## rhombohedral Ti3N2 (R-3c, rhombohedral), temperature: 600
PET-OMAD, anharmonic (SCPH), on a structure that the potential relaxed and DFT didn't results
lowest static mode wavenumber in the superlattice at 600 K from SCPH using a machine-learned force field: 101 1/cm
lowest cell-doubling ω_static (SCPH, 600 K, MLIP): 156 1/cm
lowest static optical phonon frequency at Γ (SCPH, ML potential, 600 K): 210 1/cm
anharmonicity measure σ including zero-point motion at 600 K from SCPH with a machine-learned potential: 0.21
SCPH atomic volume at 600 K using a machine learning interatomic potential: 11.04 Å3/atom
vibrational contribution to the free energy at 600 K by SCPH with a machine-learned force field (MLFF): -22.5 meV atom⁻¹